DFT results

A Zn atom (bonded to 4 O; 3.73 Å from the defect) at an O vacancy (charge +2; the missing O was bonded to 4 Zn; nearest metals Zn at 2.1 Å, Zn at 2.4 Å, Zn at 2.5 Å, Zn at 3.1 Å and Zn at 3.2 Å) in amorphous InZnO_x (In/Zn = 1/5) was studied in LAK on r2SCAN geometries (remark: such values missed their lab check; a learned potential made the glass; includes a lasting rearrangement of the glass), where its ⁶⁷Zn quadrupolar coupling constant C_Q equals 18.2 MHz.
Within r2SCAN, a Zn atom (bonded to 4 O and 1 H; to 5 O without the defect; 1.76 Å from the defect) at an O vacancy holding one H (charge +1; as H on metal; the missing O was bonded to 1 In, 1 Ga and 2 Zn; nearest metals Zn at 1.8 Å, Zn at 1.9 Å, In at 2.2 Å, Ga at 2.3 Å and Zn at 3.4 Å) in amorphous In-Ga-Zn oxide (In:Ga:Zn = 2:1:3) (remark: such values missed their lab check; a learned potential made the glass) is found to have a ⁶⁷Zn quadrupolar coupling constant C_Q of -15.0 MHz and an EFG tensor asymmetry of 0.88.
A Zn atom (bonded to 5 O; 2.78 Å from the defect) at interstitial H (charge +1; as a hydroxyl; nearest metals Zn at 2.4 Å, Zn at 2.5 Å, Zn at 2.6 Å, Zn at 2.8 Å and Zn at 2.8 Å) in amorphous GaZnO_x (Ga/Zn = 1/5) was studied in LAK on r2SCAN geometries (remark: such values missed their lab check; a learned potential made the glass), where its ⁶⁷Zn quadrupolar coupling constant C_Q equals -26.5 MHz.
A Zn atom (with a share of the trapped electrons; neighbours O at 1.96, 2.01 and 2.04 Å; nearest metal In at 2.61 Å; 1.57 Å from the defect) at an O vacancy (charge 0; the missing O was bonded to 1 In and 3 Zn; nearest metals Zn at 1.6 Å, In at 1.6 Å, Zn at 2.2 Å, Zn at 2.8 Å and In at 3.3 Å) in amorphous InZnO_x (In/Zn = 1/2) was studied in HSE06 on r2SCAN geometries (remark: such values missed their lab check; a learned potential made the glass; it may ionize in a larger cell), where its ⁶⁷Zn quadrupolar coupling constant C_Q equals 14.1 MHz and its EFG tensor asymmetry equals 0.68.
Within LAK on r2SCAN geometries, a Zn atom (bonded to 4 O; 2.68 Å from the defect) at interstitial H (charge -1; as a hydroxyl; nearest metals Zn at 2.2 Å, In at 2.3 Å, In at 2.4 Å, In at 2.6 Å and Zn at 2.7 Å) in amorphous InZnO_x (In/Zn = 2/1) (remark: such values missed their lab check; a learned potential made the glass; it may ionize in a larger cell; metals trap two of the electrons, and in HSE06 such forms are almost never as stable as charge +1; includes a lasting rearrangement of the glass) is found to have a ⁶⁷Zn quadrupolar coupling constant C_Q of -26.0 MHz.
A Zn atom (bonded to 4 O; 2.45 Å from the defect) at an O vacancy with one H 3.9 Å away (charge -1; as H on metal; the missing O was bonded to 1 In and 3 Zn; the metals nearest to the vacant site are Zn at 1.5 Å, Zn at 1.7 Å, Zn at 1.8 Å, Zn at 2.6 Å and Zn at 2.9 Å) in amorphous InZnO_x (In/Zn = 1/3) was studied in LAK on r2SCAN geometries (remark: such values missed their lab check; a learned potential made the glass; metals trap two of the electrons, and in HSE06 such forms are almost never as stable as charge +1), where its ⁶⁷Zn quadrupolar coupling constant C_Q equals 10.6 MHz.
A Zn atom (bonded to 4 O; 3.80 Å from the defect) at an O vacancy (charge 0; the missing O was bonded to 2 Ga and 1 Zn; nearest metals Ga at 1.5 Å, Ga at 1.7 Å, Ga at 3.5 Å, Ga at 3.6 Å and Zn at 3.6 Å) in amorphous GaZnO_x (Ga/Zn = 1/1) was studied in LAK on r2SCAN geometries (remark: such values missed their lab check; a learned potential made the glass; includes a lasting rearrangement of the glass), where its ⁶⁷Zn quadrupolar coupling constant C_Q equals 14.4 MHz.
A Zn atom (bonded to 4 O; 2.90 Å from the defect) at an O vacancy with one H 2.5 Å away (charge -1; as H on metal; the missing O was bonded to 1 Ga and 2 Zn; the metals nearest to the vacant site are Zn at 1.3 Å, Ga at 1.7 Å, Ga at 2.8 Å, Zn at 2.9 Å and Zn at 3.4 Å) in amorphous In-Ga-Zn oxide (In:Ga:Zn = 1:3:6) was studied in HSE06 on r2SCAN geometries (remark: such values missed their lab check; a learned potential made the glass; metals trap two of the electrons, and in HSE06 such forms are almost never as stable as charge +1), where its ⁶⁷Zn quadrupolar coupling constant C_Q equals -20.8 MHz.
Within r2SCAN with semicore states, a Zn atom (bonded to 4 O at 1.91 to 2.00 Å) in amorphous Ga-Zn oxide (Ga:Zn = 1:2) (defect-free, quenched sample 3) (remark: such values missed their lab check; a learned potential made the glass) is found to have a ⁶⁷Zn quadrupolar coupling constant C_Q of 16.0 MHz.
A Zn atom (bonded to 4 O; 2.51 Å from the defect) at interstitial H (charge +1; as a hydroxyl; nearest metals Zn at 2.5 Å, Zn at 2.5 Å, Zn at 2.5 Å, Zn at 2.6 Å and Zn at 2.8 Å) in amorphous In-Ga-Zn oxide (In:Ga:Zn = 5:1:6) was studied in HSE06 on r2SCAN geometries (remark: such values missed their lab check; a learned potential made the glass; includes a lasting rearrangement of the glass), where its ⁶⁷Zn quadrupolar coupling constant C_Q equals 18.9 MHz.
A Zn atom (bonded to 4 O at 1.90 to 2.14 Å) in amorphous GaZnO_x (Ga/Zn = 2/1) (quenched, defect-free, sample ID 5) was studied in LAK on r2SCAN geometries (remark: such values missed their lab check; a learned potential made the glass), where its ⁶⁷Zn quadrupolar coupling constant C_Q equals 29.6 MHz.